First-principles data

Within PBE, a neutral F vacancy in CaF2 (space group Fm-3m) (24-atom cell) is found to have a total spin moment per cell of 1 μ_B and a largest on-site spin moment of 0.043 μ_B.
A neutral vacant N site (next to 1 Al and 3 Sc) in Al2N3Sc (space group P6_3mc) (48-atom host supercell) was studied in PBEsol, where its total spin moment per cell equals 1 μ_B and its largest on-site spin moment equals 0.086 μ_B.
Neutral Zn on the Si site (site 2 of 2) in O3SiZn (space group Imm2) (30-atom host supercell) was studied in AM05 (remark: doubtful: the moment doesn't fit the electron count, so bands are partly filled on this k-mesh), where its total spin moment per cell equals 1.499 μ_B and its largest on-site spin moment equals 0.141 μ_B.
Within PBE, a neutral vacant In site (site 1 of 3) in As2GaIn (space group P3m1) (48-atom host supercell) (remark: doubtful) is found to have a total spin moment per cell of 1.027 μ_B.
Within r2SCAN, a neutral vacant Fe site in FeO4Sb (space group Cmmm) (24-atom host supercell) is found to have a total spin moment per cell of 3.926 μ_B and a largest on-site spin moment of 2.669 μ_B.
Within TASK, a neutral Al-on-As antisite in zinc-blende AlAs (space group F-43m) (32-atom cell) is found to have a total spin moment per cell of 2 μ_B and a largest on-site spin moment of 0.227 μ_B.
Bi substituting for Sn (site 2 of 2) in TiSn2S3Se3 (space group P3m1) (1 in 8) was studied in LDA (remark: doubtful), where its total spin moment per cell equals 0.371 μ_B and its largest on-site spin moment equals 0.043 μ_B.
Within PBEsol, a Sb-on-Se substitution (site 1 of 2) in beta-NaFeO2-type GaLiSe2 (on 1 of 16 sublattice sites) is found to have a total spin moment per cell of 1 μ_B and a largest on-site spin moment of 0.274 μ_B.
Within LDA, the neutral F interstitial in Ge3N4 (space group I-43d) (28-atom host supercell) is found to have a total spin moment per cell of 1 μ_B and a largest on-site spin moment of 0.087 μ_B.
A Cu-on-Zn substitution in CdMg2O4Zn (space group Pm) (on 1 of 4 sublattice sites) was studied in PW91, where its total spin moment per cell equals 1 μ_B and its largest on-site spin moment equals 0.568 μ_B.
Within PBE, a W-on-Ga substitution in GaO3Sc (space group R3c) (on 1 of 8 sublattice sites) is found to have a total spin moment per cell of 3.002 μ_B.
A Pb-on-Al substitution in Al2LaO6Y (space group Imm2) (on 1 of 8 sublattice sites) was studied in PBE, where its total spin moment per cell equals 1 μ_B and its largest on-site spin moment equals 0.279 μ_B.
A Si-on-In substitution in a sheet of InSe (on 1 of 18 sublattice sites) was studied in HSE06 (remark: doubtful), where its total spin moment per cell equals 1 μ_B.
Within r2SCAN, a neutral Ge vacancy in Ca2Ge (space group Fm-3m) (48-atom cell) (remark: doubtful: the moment doesn't fit the electron count, so bands are partly filled on this k-mesh) is found to have a total spin moment per cell of 1.25 μ_B and a largest on-site spin moment of 0.015 μ_B.
Within PBE+D3(BJ), a neutral vacant Ga site (3-fold site) in CGa2S (space group R3m) (28-atom host supercell) (remark: doubtful) is found to have a total spin moment per cell of 3 μ_B.
A neutral vacant Al site (site 2 of 2) in Al2BInP4 (space group P3m1) (32-atom host supercell) was studied in PBE (remark: doubtful), where its total spin moment per cell equals 0.469 μ_B and its largest on-site spin moment equals 0.042 μ_B.